First-principles data

compound & space group & case & theory & remark & result \\
\hline
antimony tritelluride & - & freestanding sheet & DFT-PBE & - & conduction band minimum below the vacuum level 4.36 eV \\
GeSi2N4 & P21/m & (010) surface, 5.9 Å film & DFT-PBEsol & - & ionization energy 6.06 eV \\
In1 N2 Sc1(010) & Cmmm & 18.3 Å slab & PET-OMAD-S (machine-learned potential) & - & surface energy σ 1.08 J/m2 \\
Hf2ZrSe6 & R-3 & sheet, 1 layer & r2SCAN+D3(BJ)-ATM & - & conduction band minimum below the vacuum level 5.00 eV \\
VNb2N3 & P-62m & - & DFT-PBEsol & - & DOS within ~0.4 eV of EF 0.163 states/eV per atom \\
Ge1 Mn3(111) & Pm-3m & 6.2 Å slab & WC & doubtful: it includes the strain energy of another functional's geometry & surface energy σ 2.09 J/m2 \\
pyrite-type palladium diselenide & - & substitutional Rh impurity at the Pd site, 1 out of 8 & PET-OMat-S (machine-learned potential) & - & energy of substitution -0.41 eV \\
Al3 As4 Ga1 & Cm & - & SevenNet-l3i5 (machine-learned potential) & - & formation energy from the elements -0.46 eV per atom \\
As5 Ga4 In1(100) & I-4 & 9.1 Å slab & DFT (r2SCAN) & - & conduction band minimum below the vacuum level 4.13 eV \\
Ge7 Si1 & Amm2 & substitutional Ga impurity at the Ge site (site 4 of 5), 1 out of 28 & rSCAN & doubtful: it includes the strain energy of another functional's geometry & energy of substitution 0.07 eV \\
Hf5SnC6 & P-62m & - & PET-MAD-S 1.6 (machine-learned potential) & doubtful: the cell and its end members may not have kept one structure & formation energy referenced to the P63mc phases of SnC and HfC 64.55 meV per atom \\
Ge1 O8 Si1 Zr2 & I-4 & substitutional Hf impurity at the Zr site (site 2 of 2), 1 out of 4 & DFT-PBE & - & lattice parameter along the a axis 4.843 Å; ⟨d⟩ from the doped site to its 8 NNs 2.209 Å \\
black arsenic & - & freestanding sheet, 1 monolayer & PBE+D3 & - & cleaving energy 0.44 J/m2 \\
pyrite-type zinc diselenide(110) & - & 6.6 Å slab & PBE0@PBE & - & ionization energy 6.00 eV \\
SnSiO4 & C2221 & - & DFT (r2SCAN) & doubtful & hole effective mass (harmonic mean over directions) 3.881 m0 \\
Br1 Cl1 Na2(110) & P4/mmm & 8.7 Å slab & PET-OMAD-S (machine-learned potential) & - & surface energy σ 0.15 J/m2 \\